DFT results

Y5Pd4In (space group P4/mmm), (101) surface, 3.4 Å film by GGA-PBEsol => N(E) within ~0.2 eV of E_F 0.990 states/eV per atom